Simulation summary

Calculations on CsRbCd2F6 (space group Fm-3m) (ε_[111] = +1%, uniaxial) with RPBE (remark: doubtful) yield a hole mass (harmonic mean over directions) of 1.014 m_e.
Calculations on alpha-Si3N4 (space group P31c) (-1.5% uniaxial strain along [11-20]) with GFN1-xTB (tight binding) (remark: doubtful) yield a hole mass (harmonic mean over directions) of 2.471 m_e.
Calculations on Al2TeSe (space group R3m) with r2SCAN+rVV10 yield a hole mass (harmonic mean over directions) of 0.362 m_e.
With WC, we obtain for K3TaO8 (space group I-42m) (+0.75% biaxial strain parallel to (001)) a hole mass (harmonic mean over directions) of 3.687 m_e.
With DFT (PBE), we obtain for Mg4ZnO5 (space group R-3m) a hole mass (harmonic mean over directions) of 1.257 m_e.
Calculations on PbCdS2 (space group R3m) (at a pressure of 6 GPa) with DFT (PBE) yield a hole mass (harmonic mean over directions) of 0.728 m_e.
With LAK, we obtain for CdV2O6 (space group C2/m) a hole mass (harmonic mean over directions) of 2.641 m_e.
With GFN1-xTB (tight binding), we obtain for ordered WS1.75Se0.25 (space group P3m1) (+1% biaxial strain parallel to (0001)) a hole mass (harmonic mean over directions) of 0.714 m_e, an energy relative to the unstrained cell of 2.471 meV/atom and a mean in-plane stress, positive in tension of 2.267 GPa.
Calculations on ordered Mg0.5Zn0.5Se (space group P3m1) with DFT (r2SCAN) yield a hole mass (harmonic mean over directions) of 0.410 m_e.
With PBE+D4, we obtain for Al2O3 (space group R3m) (ε_[0001] = -2.4%, uniaxial) a hole mass (harmonic mean over directions) of 0.785 m_e, an energy relative to the unstrained cell of 6.161 meV/atom and a uniaxial stress, positive in tension of -9.088 GPa.
Calculations on fergusonite YNbO4 (ε_[001] = +0.75%, uniaxial) with r2SCAN+rVV10 yield a hole mass (harmonic mean over directions) of 1.751 m_e.
With DFT (r2SCAN), we obtain for SrCaSb4O12 (space group P-31m) a hole mass (harmonic mean over directions) of 3.422 m_e.
Calculations on KAg2PS4 (space group I-42m) (+1% biaxial strain parallel to (100)) with DFT (PBEsol) yield a hole mass (harmonic mean over directions) of 0.589 m_e, an energy relative to the unstrained cell of 0.548 meV/atom and a mean in-plane stress, positive in tension of 0.436 GPa.
With GLLB-SC, we obtain for ordered Cd0.5Zn0.5S (space group P6_3mc) (+2% biaxial strain parallel to (10-10)) a hole mass (harmonic mean over directions) of 0.516 m_e.
With DFT (r2SCAN), we obtain for BiGaO3 (space group C2/m) a hole mass (harmonic mean over directions) of 1.791 m_e.
With SCAN, we obtain for H2Mg2SiO5 (space group Imm2) (+2% biaxial strain in the (001) plane) a hole mass (harmonic mean over directions) of 6.223 m_e.